Nb2Si3C5 in Cm, neutral Si vacancy (site 2 of 2), 30-atom cell | r2SCAN+rVV10 | density of states within about 0.4 eV of the Fermi energy: 0.300 states/eV per atom
V3C2F in P-4m2 | GGA-PBE | density of states within about 0.4 eV of the Fermi energy: 0.870 states/eV per atom | spin polarization near EF: 14.26 % | max. atomic spin moment ms: 0.654 μ_B
Ag3Au5 in I4/mmm, neutral Ag-site vacancy (next to 4 Ag and 8 Au), 32-atom supercell | GGA-PBEsol | density of states within about 0.4 eV of the Fermi energy: 0.271 states/eV per atom
TiIrSi in Pnma | GGA-PBE (remark: doubtful: the average over energy may be far from the value at the Fermi level itself, and can even change the other way) | density of states within about 0.4 eV of the Fermi energy: 0.635 states/eV per atom
Pb3Ge2Si in P3m1, neutral Pb-site vacancy (next to 4 Ge), 24-atom supercell | GGA-PBE | density of states within about 0.4 eV of the Fermi energy: 0.317 states/eV per atom
Mo3Ir in Pm-3n, Pt dopant on an Ir site, doped with 25% platinum | GGA-PBEsol | density of states within about 0.4 eV of the Fermi energy: 1.063 states/eV per atom
Hf2S2TeSe in P3m1, neutral antisite Se on the Te sublattice (site 1 of 2), 36-atom supercell | optB88-vdW (remark: doubtful) | density of states within about 0.4 eV of the Fermi energy: 0.122 states/eV per atom
HfZr2CN2 in P-3m1, P substituting for C, 1 in 4 | GGA-PBEsol | density of states within about 0.4 eV of the Fermi energy: 0.306 states/eV per atom
B2 AlRu in Pm-3m, Nb substituting for Al, 6.25% Nb | GGA-PBE | density of states within about 0.4 eV of the Fermi energy: 0.706 states/eV per atom
MgSiTe3 in R3m, Ge dopant on a Si site, site fraction 1/7 | rVV10 | density of states within about 0.4 eV of the Fermi energy: 0.573 states/eV per atom
Ta2Nb2CuAgAl10 in I4/mmm, neutral Al-on-Nb antisite, 32-atom cell | WC | density of states within about 0.4 eV of the Fermi energy: 0.409 states/eV per atom
TaNbAl6 in C2/m | r²SCAN | density of states within about 0.4 eV of the Fermi energy: 0.136 states/eV per atom
beta-BaZn2As2 in I4/mmm, neutral Zn-site vacancy, 25-atom supercell | r²SCAN (remark: doubtful) | density of states within about 0.4 eV of the Fermi energy: 0.285 states/eV per atom
TaW3Se4Te4 in P3m1, Br substituting for Te (site 2 of 4), 1 in 12 | LDA | density of states within about 0.4 eV of the Fermi energy: 0.403 states/eV per atom
Hf3Nb2C5 in C2/m, N dopant on a C site (site 3 of 3), site fraction 1/15 | GGA-PBEsol (remark: doubtful: it relaxed to a cell whose proportions differ from the given one's by over 8%) | density of states within about 0.4 eV of the Fermi energy: 0.281 states/eV per atom
Si3Ge2Sn in P3m1, Sb dopant on a Sn site, site fraction 1/4 | LDA | density of states within about 0.4 eV of the Fermi energy: 0.157 states/eV per atom